Calculated properties

Q: What does r2SCAN shifted to the HSE06 gap give for PtTiO4 in I41md?
A: The RI at 589 nm (polarization ⊥ c) is 2.75 and the refractive index n in the crystallographic c direction at λ = 589 nm is 2.96.

Task: estimate the r2SCAN+U shifted to the HSE06 gap result for β-nickel pyrophosphate.
Answer: principal index of refraction at λ = 589 nm with vibration direction 7° from c 1.74, real part of the refractive index for E ∥ b at 589 nm 1.76 and 589 nm index of refraction with vibration direction approximately normal to (100) 1.76

Task: estimate the r2SCAN+U shifted to the HSE06 gap result for MgMnF5 in P2_1/c.
Answer: refractive index n in the crystallographic c direction at λ = 589 nm 1.43, real part of the refractive index for E ∥ b at 589 nm 1.52 and n(589 nm) for E ⊥ bc 1.52

Task: estimate the r2SCAN shifted to the HSE06 gap result for La4CmN5 in I4.
Answer: RI at 589 nm (polarization ⊥ c) 3.38 and refractive index n in the crystallographic c direction at λ = 589 nm 3.19

Q: What does r2SCAN+rVV10 shifted to the HSE06 gap give for AlSe2 in C2/m?
A: The index of refraction at 29° to the a-axis for a wavelength of 589 nm is 2.67, the real part of the refractive index for E ∥ b at 589 nm is 2.68 and the principal index of refraction at λ = 589 nm with vibration direction 40° from c is 3.26.

Q: What does r2SCAN+rVV10 shifted to the HSE06 gap give for Tl2TeO2F4 in C2/m?
A: The principal index of refraction at λ = 589 nm with vibration direction 37° from c is 1.87, the real part of the refractive index for E ∥ b at 589 nm is 1.96 and the index of refraction at 40° to the a-axis for a wavelength of 589 nm is 1.99.

Task: estimate the r2SCAN shifted to the HSE06 gap + SOC result for SrCdBiH in P4/nmm.
Answer: RI at 589 nm (polarization ⊥ c) 4.13 and refractive index n in the crystallographic c direction at λ = 589 nm 4.28

Task: estimate the r2SCAN shifted to the HSE06 gap result for LaZn3As3 in Pnma.
Answer: refractive index at 589 nm for light polarized along a 4.94, real part of the refractive index for E ∥ b at 589 nm 4.54 and refractive index n in the crystallographic c direction at λ = 589 nm 4.56

Q: What does r2SCAN shifted to the HSE06 gap give for Ra4CaCu2O6(CO3) in Amm2 (remark: Its Cu is formally divalent, but has no moment here. Opposed spins weren't tried, and may lie lower and have a far wider gap, so this state and its values may be false)?
A: The refractive index at 589 nm for light polarized along a is 1.95, the real part of the refractive index for E ∥ b at 589 nm is 2.06 and the refractive index n in the crystallographic c direction at λ = 589 nm is 2.09.

Task: estimate the r2SCAN+rVV10 shifted to the HSE06 gap result for CsRbInCl3 in C2/m.
Answer: 589 nm index of refraction with vibration direction approximately normal to (100) 1.84, real part of the refractive index for E ∥ b at 589 nm 1.86 and principal index of refraction at λ = 589 nm with vibration direction 8° from c 2.08

Q: What does r2SCAN+rVV10 shifted to the HSE06 gap give for C4H5AgN4S2 in P-1?
A: The index of refraction at 589 nm along a principal axis tilted 38° from b is 1.70, the index of refraction at 24° to the a-axis for a wavelength of 589 nm is 1.99 and the principal index of refraction at λ = 589 nm with vibration direction 30° from c is 2.14.

Q: What does r2SCAN shifted to the HSE06 gap + SOC give for Cs2RbNpO5 in Immm?
A: The refractive index at 589 nm for light polarized along a is 1.93, the real part of the refractive index for E ∥ b at 589 nm is 1.90 and the refractive index n in the crystallographic c direction at λ = 589 nm is 1.93.

Task: estimate the r2SCAN shifted to the HSE06 gap result for MgCd2WO6 in P2_1/c.
Answer: principal index of refraction at λ = 589 nm with vibration direction 59° from c 2.27, real part of the refractive index for E ∥ b at 589 nm 2.29 and index of refraction at 25° to the a-axis for a wavelength of 589 nm 2.32

Task: estimate the r2SCAN+rVV10 shifted to the HSE06 gap result for Rb2MnSe2 in Ibam.
Answer: refractive index at 589 nm for light polarized along a 2.08, real part of the refractive index for E ∥ b at 589 nm 2.08 and refractive index n in the crystallographic c direction at λ = 589 nm 2.20

Task: estimate the r2SCAN+rVV10 shifted to the HSE06 gap result for Li3PoO3(OH) in P2_1/m.
Answer: n(589 nm) nearly ⊥ ab 1.87, real part of the refractive index for E ∥ b at 589 nm 1.93 and index of refraction at 5° to the a-axis for a wavelength of 589 nm 1.94

Q: What does r2SCAN+U shifted to the HSE06 gap give for LiBaNiF6 in Cc?
A: The principal index of refraction at λ = 589 nm with vibration direction 34° from c is 1.54, the real part of the refractive index for E ∥ b at 589 nm is 1.55 and the index of refraction at 35° to the a-axis for a wavelength of 589 nm is 1.60.

Q: What does r2SCAN shifted to the HSE06 gap give for RbLiSi2O5 in P21?
A: The n(589 nm) nearly ⊥ ab is 1.56, the real part of the refractive index for E ∥ b at 589 nm is 1.56 and the index of refraction at 6° to the a-axis for a wavelength of 589 nm is 1.57.

Task: estimate the r2SCAN+rVV10 shifted to the HSE06 gap result for C13H13F2IN2 in P-1.
Answer: index of refraction at 589 nm along a principal axis tilted 32° from b 1.65, principal index of refraction at λ = 589 nm with vibration direction 54° from c 1.79 and index of refraction at 29° to the a-axis for a wavelength of 589 nm 2.08

Q: What does r2SCAN shifted to the HSE06 gap give for tantalum pentoxide (Ta2O5) in P2/m?
A: The principal index of refraction at λ = 589 nm with vibration direction 26° from c is 2.10, the index of refraction at 28° to the a-axis for a wavelength of 589 nm is 2.17 and the real part of the refractive index for E ∥ b at 589 nm is 2.38.
When Ta2O5 (phase not stated) is measured, the refractive index is 2.27 (at 488 nm).

Task: estimate the r2SCAN+rVV10 shifted to the HSE06 gap result for Rb2PbSn2Se4 in C2/m.
Answer: principal index of refraction at λ = 589 nm with vibration direction 16° from c 2.85, real part of the refractive index for E ∥ b at 589 nm 3.67 and index of refraction at 13° to the a-axis for a wavelength of 589 nm 2.95

Task: estimate the r2SCAN shifted to the HSE06 gap result for Ra2AgF8 in Immm.
Answer: refractive index at 589 nm for light polarized along a 1.54, real part of the refractive index for E ∥ b at 589 nm 1.93 and refractive index n in the crystallographic c direction at λ = 589 nm 1.86

Q: What does r2SCAN shifted to the HSE06 gap give for Ca2B2O5 in P-1?
A: The index of refraction at 35° to the a-axis for a wavelength of 589 nm is 1.60, the index of refraction at 55° to the a-axis for a wavelength of 589 nm is 1.67 and the index of refraction at 589 nm along a principal axis tilted 28° from b is 1.68.

Task: estimate the r2SCAN shifted to the HSE06 gap + SOC result for UO2Cl2·H2O in P2_1/m.
Answer: principal index of refraction at λ = 589 nm with vibration direction 27° from c 1.75, index of refraction at 18° to the a-axis for a wavelength of 589 nm 1.78 and real part of the refractive index for E ∥ b at 589 nm 1.85
As measured, UO2Cl2(H2O) (phase not stated) has a refractive index of 1.676 (at 589 nm, middle principal value).

Task: estimate the r2SCAN shifted to the HSE06 gap + SOC result for Ba2Bi2O2Te3 in C2/m.
Answer: principal index of refraction at λ = 589 nm with vibration direction 5° from c 2.73, real part of the refractive index for E ∥ b at 589 nm 4.32 and 589 nm index of refraction with vibration direction approximately normal to (100) 5.84

Task: estimate the r2SCAN shifted to the HSE06 gap result for Bi3MnS6 in P2_1/m.
Answer: 589 nm index of refraction with vibration direction approximately normal to (100) 3.48, principal index of refraction at λ = 589 nm with vibration direction 4° from c 3.69 and real part of the refractive index for E ∥ b at 589 nm 4.07

Task: estimate the r2SCAN shifted to the HSE06 gap + SOC result for LiAcOTe in P4/nmm.
Answer: RI at 589 nm (polarization ⊥ c) 2.47 and refractive index n in the crystallographic c direction at λ = 589 nm 2.40

Q: What does r2SCAN shifted to the HSE06 gap give for Dy3Si2O6Cl5 in C2/m?
A: The index of refraction at 6° to the a-axis for a wavelength of 589 nm is 1.73, the n(589 nm) nearly ⊥ ab is 1.74 and the real part of the refractive index for E ∥ b at 589 nm is 1.79.

Task: estimate the r2SCAN+rVV10 shifted to the HSE06 gap result for C8H8BiCl3N4 in P-1.
Answer: index of refraction at 589 nm along a principal axis tilted 57° from b 1.80, index of refraction at 36° to the a-axis for a wavelength of 589 nm 1.90 and index of refraction at 589 nm along a principal axis tilted 40° from b 2.03

Q: What does r2SCAN+U shifted to the HSE06 gap give for Cu2Mn3Sn(PO4)6 in P1?
A: The n(589 nm) nearly ⊥ ab is 1.91, the index of refraction at 589 nm along a principal axis tilted 52° from b is 2.05 and the index of refraction at 24° to the a-axis for a wavelength of 589 nm is 2.13.

Q: What does r2SCAN+rVV10 shifted to the HSE06 gap give for C6H15F4NS in P-1?
A: The index of refraction at 589 nm along a principal axis tilted 24° from b is 1.55, the principal index of refraction at λ = 589 nm with vibration direction 35° from c is 1.61 and the index of refraction at 50° to the a-axis for a wavelength of 589 nm is 1.72.

Q: What does r2SCAN+rVV10 shifted to the HSE06 gap give for C24H22ClNO3 in P1?
A: The principal index of refraction at λ = 589 nm with vibration direction 32° from c is 1.69, the index of refraction at 41° to the a-axis for a wavelength of 589 nm is 1.82 and the index of refraction at 50° to the a-axis for a wavelength of 589 nm is 2.00.

Task: estimate the r2SCAN+rVV10 shifted to the HSE06 gap result for Sn5(BF4)F9 in P2_1/c.
Answer: real part of the refractive index for E ∥ b at 589 nm 1.78, index of refraction at 14° to the a-axis for a wavelength of 589 nm 1.78 and principal index of refraction at λ = 589 nm with vibration direction 15° from c 1.79